Computed values

PaBO4 (I41/amd, tetragonal)
functional: HSE06 hybrid DFT
net magnetic moment: 0.0 μB per atom

K2(NO2)(NO3) (Pmc21, orthorhombic)
functional: derived from HSE06, and from the study of self-trapping (r2SCAN, with the carrier's self-interaction removed), with any spin-orbit correction
theoretical band gap, with any spin-orbit shift, less the depth of the self-trapped hole's level: 0.90 eV

SiTeO5 (C2/c, monoclinic)
functional: r2SCAN meta-GGA
volume: 12 Å³ per atom

CrTi23O48 (P1, triclinic)
functional: r2SCAN+U
energy above competing phases: 15 meV/atom